TASK on r2SCAN geometries gives Ge (Fd-3m) with V on 0.781% of the Ge sites (3.4×10²⁰ cm⁻³) (periodic array of neutral dopants, at the undoped r2SCAN lattice, no spin-orbit coupling, conduction band edge taken at L) (remark: not checked against measurements) an average energy of the spin-majority V d-derived level within the conduction band, referenced to the valence-band maximum of 1.13 eV, a bottom of the majority-spin vanadium d band within the conduction band above the valence-band edge of 0.81 eV, an upper band edge of the majority-channel V d states in the conduction band relative to the VBM of 1.43 eV, an occupation of the majority-spin V d level in the conduction band of 0.0 % and a localisation on the V atom of the majority-spin V d band in the conduction band of 50 %.
HSE06 on r2SCAN geometries gives Si3Ge (P-4m2) with V on 6.25% of the Ge sites (7.5×10²⁰ cm⁻³) (ordered alloy, periodic array of neutral dopants, at the undoped r2SCAN lattice, no spin-orbit coupling) (remark: not checked against measurements) an average energy of the spin-majority V d-derived level within the conduction band, referenced to the valence-band maximum of 1.36 eV, a bottom of the majority-spin vanadium d band within the conduction band above the valence-band edge of 0.91 eV, an upper band edge of the majority-channel V d states in the conduction band relative to the VBM of 1.87 eV, an occupation of the majority-spin V d level in the conduction band of 0.0 % and a localisation on the V atom of the majority-spin V d band in the conduction band of 55 %.